First-principles data

At the PBEsol level, Cd at the Sn position (site 2 of 3) in Ba2Rh3IrSn4 (space group P-4m2) (1/16 substitution) shows a substitution energy of 0.8 eV. At the PBEsol level, Se at the Br position in Rb2PtBr2I4 (space group I4/mmm) (1/8 substitution) shows a substitution energy of 1.8 eV.